DFT results

Ca₂Pd₄AgSb₃ [P4̄m2] by PBEsol => density of states within about 0.4 eV of the Fermi energy 0.441 states/eV per atom
Ta5Mo2, (0001) film, about 13 Å thick ({111} on the underlying cubic axes), with W for the outermost Ta by vdW-DF-C09 => density of states within about 0.2 eV of the Fermi energy 0.908 states/eV per atom
AgSn₄Sb₅ [I4/mmm], neutral Ag_Sn (site 1 of 2), pure-element reservoirs, 50-atom supercell by PET-OMat-S (machine-learned potential) => energy of formation 0.2 eV
Y2RuNi [P4/mmm], (110) surface, 7.1 Å film by PBEsol => density of states within about 0.2 eV of the Fermi energy 0.925 states/eV per atom
BaMnPtO₆ [P312] by r2SCAN => highest spin magnetic moment among all atomic sites 2.391 μ_B
Co₂AlSi₂ [P3̄m1], Sn_Al, substituted fraction x = 1/9 by HSE06 => substitution energy 2.1 eV
Mg3Sc2SiO8 [Cm], Bi substituting for Mg (site 1 of 3), 1 in 6 by r2SCAN => substitution energy 6.4 eV
Ni₂VS₄ [Imma] by LDA => density of states within about 0.4 eV of the Fermi energy 0.622 states/eV per atom, degree of spin polarisation around E_F 5.55 %, highest spin magnetic moment among all atomic sites 0.577 μ_B